| crystal | case | functional | remark | result |
|---|---|---|---|---|
| beta-ZrF$_4$ ($\bar{1}$11) | ligand transfer F* + Ga(CH3)3 → CH3* + GaF(CH3)2, which hands CH3 to a top Zr atom (originally bonded to 6 F), lateral cell area of 1.80 nm² | transition-state theory on RPBE//r2SCAN+rVV10 | r2SCAN+rVV10 missed its lab check on barriers; a higher saddle may lie on the way; a lower path may exist; the products lie above the transition state | log10 of the rate per empty site in s⁻¹ for gas-phase reactant at 1 Torr crossing the barrier at 150 °C -13.4; log10 of the rate per empty site in s⁻¹ for gas-phase reactant at 1 Torr crossing the barrier at 250 °C -11.0; log10 of the rate per empty site in s⁻¹ for gas-phase reactant at 1 Torr crossing the barrier at 350 °C -9.4 |
| hydroxylated α-cristobalite SiO$_2$(101) (single silanols, 4.9 OH/nm²) | reaction O-SnMe3* + NH3 → O-SnMe2(NH2)* + CH4 (co-reactant's ligand exchange; following O-H* + SnMe4 → O-SnMe3* + CH4; the grafted Sn is bonded to one O of the surface), periodic cell with a 1.63 nm² cross section | transition-state theory on RPBE//r2SCAN+rVV10 | r2SCAN+rVV10 missed its lab check on barriers; a higher saddle may lie on the way | log10 reaction rate (s⁻¹ per free site, from the gas, 1 Torr, 100 °C) -19.4; log10 reaction rate (s⁻¹ per free site, from the gas, 1 Torr, 200 °C) -15.0; log10 reaction rate (s⁻¹ per free site, from the gas, 1 Torr, 300 °C) -12.0; log10 reaction rate (s⁻¹ per free site, from the gas, 1 Torr, 400 °C) -10.0; log10 k for the surface reaction of the adsorbed reactant (k in s⁻¹, 100 °C) -12.8; log10 k for the surface reaction of the adsorbed reactant (k in s⁻¹, 200 °C) -7.7 |
| Si(100)-(2×1), with one H on each dimer atom | etch step (*Si)2(*SiH)Si• + CH3Cl(g) → (*Si)2(*SiH)SiCl + CH3(g) (the dangling bond taking Cl from CH3Cl), 1.18 nm² cell | transition-state theory on r2SCAN+rVV10 | this method missed its lab check on barriers; semilocal DFT tends to lower or remove radicals' barriers | log10 reaction rate (s⁻¹ per free site, from gas, 1 Torr, 25 °C) 2.6; log10 reaction rate (s⁻¹ per free site, from gas, 1 Torr, 250 °C) 3.1; log10 reaction rate (s⁻¹ per free site, from gas, 1 Torr, 600 °C) 3.6; log₁₀ of the surface reaction rate constant k (s⁻¹) from the adsorbed state at 25 °C 8.5; log₁₀ of the surface reaction rate constant k (s⁻¹) from the adsorbed state at 250 °C 10.2; log₁₀ of the surface reaction rate constant k (s⁻¹) from the adsorbed state at 600 °C 11.2 |
| H/Ge(110) | reaction GeH3SiH3(g) + H* → GeH3* + SiH4(g) (exchange with a surface group; the molecule's Ge atom gives one of its own H atoms to the leaving group, and takes the surface's) at a surface Ge atom, 1.36 nm² slab cell | transition-state theory on HSE06-D3(BJ)//r2SCAN+rVV10 | not checked against measurements | base-10 logarithm of the per-site rate (s⁻¹, per free site) of barrier crossing from the gas at 1 Torr and 300 °C -7.7; base-10 logarithm of the per-site rate (s⁻¹, per free site) of barrier crossing from the gas at 1 Torr and 400 °C -6.1; base-10 logarithm of the per-site rate (s⁻¹, per free site) of barrier crossing from the gas at 1 Torr and 500 °C -4.9; log10 k (s⁻¹) for barrier crossing from the adsorbed state, 300 °C 0.0; log10 k (s⁻¹) for barrier crossing from the adsorbed state, 400 °C 1.9; log10 k (s⁻¹) for barrier crossing from the adsorbed state, 500 °C 3.3 |
| hydroxylated β-Ga2O3(010), with 5.8 terminal OH and 5.8 bridging OH per nm² | reaction OH* + NH3 → NH2* + H2O (surface group's replacement), 1.37 nm² cell | transition-state theory on ωB97M-V//r2SCAN+rVV10 | not checked against measurements; the barrier may be largely the molecule's release from another site; the products lie above the transition state | base-10 logarithm of the per-site rate (s⁻¹, per free site) of barrier crossing from the gas at 1 Torr and 200 °C 1.8; base-10 logarithm of the per-site rate (s⁻¹, per free site) of barrier crossing from the gas at 1 Torr and 300 °C 1.8; base-10 logarithm of the per-site rate (s⁻¹, per free site) of barrier crossing from the gas at 1 Torr and 400 °C 1.9; log10 k (s⁻¹) for barrier crossing from the adsorbed state, 100 °C -1.2; log10 k (s⁻¹) for barrier crossing from the adsorbed state, 200 °C 1.8; log10 k (s⁻¹) for barrier crossing from the adsorbed state, 300 °C 3.8 |
| otherwise clean InN(11-20) | reaction NH3(g) + CH3* → NH2* + CH4(g) (exchange with a surface group; the molecule's H atom bonds to the surface group's C atom, and the rest of the molecule stays on the surface) at a surface In atom, a neighbouring N bears H, 1.40 nm² cell | transition-state theory on RPBE//r2SCAN+rVV10 | not checked against measurements | base-10 logarithm of the per-site rate (s⁻¹, per free site) of barrier crossing from the gas at 1 Torr and 400 °C -4.3; base-10 logarithm of the per-site rate (s⁻¹, per free site) of barrier crossing from the gas at 1 Torr and 550 °C -3.2; base-10 logarithm of the per-site rate (s⁻¹, per free site) of barrier crossing from the gas at 1 Torr and 700 °C -2.4; log10 k (s⁻¹) for barrier crossing from the adsorbed state, 400 °C 0.9; log10 k (s⁻¹) for barrier crossing from the adsorbed state, 550 °C 3.1; log10 k (s⁻¹) for barrier crossing from the adsorbed state, 700 °C 4.6 |
| (0001)-oriented beta-Si$_3$N$_4$ with surface concentrations of 6.0 NH$_2$/nm2 and 6.0 NH/nm2 | reaction N-H* + SiH2Me2 → N-SiHMe2* + H2 (first ligand exchange), periodic cell with a 1.50 nm² cross section | transition-state theory on RPBE//r2SCAN+rVV10 | r2SCAN+rVV10 missed its lab check on barriers | log10 reaction rate (s⁻¹ per free site, from the gas, 1 Torr, 100 °C) -26.2; log10 reaction rate (s⁻¹ per free site, from the gas, 1 Torr, 200 °C) -20.5; log10 reaction rate (s⁻¹ per free site, from the gas, 1 Torr, 300 °C) -16.8; log10 reaction rate (s⁻¹ per free site, from the gas, 1 Torr, 400 °C) -14.1 |
| bare amorphous Al2O3 | etch step CH3F(g) → CH3 (on 1 O) + F (on 1 Al), with the surface's O-Al and O-Al formed, and O-Al parted (CH3F breaking its C-F bond), 1.11 nm² cell | transition-state theory on HSE06-D3(BJ)//r2SCAN+rVV10 | not checked against measurements; one patch of a glass that a learned potential made | log10 reaction rate (s⁻¹ per free site, from gas, 1 Torr, 250 °C) -3.9; log10 reaction rate (s⁻¹ per free site, from gas, 1 Torr, 600 °C) -1.3; log₁₀ of the surface reaction rate constant k (s⁻¹) from the adsorbed state at 25 °C -10.7; log₁₀ of the surface reaction rate constant k (s⁻¹) from the adsorbed state at 250 °C -0.8; log₁₀ of the surface reaction rate constant k (s⁻¹) from the adsorbed state at 600 °C 4.5 |
| otherwise bare GaAs(110) | reaction AsH3(g) + CH3* → AsH2* + CH4(g) (exchange with a surface group; the molecule's H atom bonds to the surface group's C atom, and the rest of the molecule stays on the surface) at a surface Ga atom, neighbouring As atom carrying H, lateral cell area 1.35 nm² | transition-state theory on rev-vdW-DF2//r2SCAN+rVV10 | not checked against measurements | base-10 logarithm of the per-site rate (s⁻¹, per free site) of barrier crossing from the gas at 1 Torr and 400 °C -2.1; base-10 logarithm of the per-site rate (s⁻¹, per free site) of barrier crossing from the gas at 1 Torr and 550 °C -1.4; base-10 logarithm of the per-site rate (s⁻¹, per free site) of barrier crossing from the gas at 1 Torr and 700 °C -0.8; log10 k (s⁻¹) for barrier crossing from the adsorbed state, 400 °C 4.5; log10 k (s⁻¹) for barrier crossing from the adsorbed state, 550 °C 5.8; log10 k (s⁻¹) for barrier crossing from the adsorbed state, 700 °C 6.7 |